When CrV2Te6 [#12] is calculated with r²SCAN+rVV10, the Cr-projected spin moment magnitude from a calculation with spin-orbit coupling is 2.98 μB, the V-projected spin moment magnitude from a calculation with spin-orbit coupling is 1.61 μB, the Te-projected spin moment magnitude from a calculation with spin-orbit coupling is 0.16 μB and the total spin mag. moment incl. SO coupling is 5.26 μB per formula unit.
When the point defect Sr_Ag in Ag2CdSiTeSe3 [#8] is calculated with HSE06, the (+1/0) charge transition level above the VBM is 1.19 eV and the (+1/0) charge transition level below the CBM is 0.02 eV.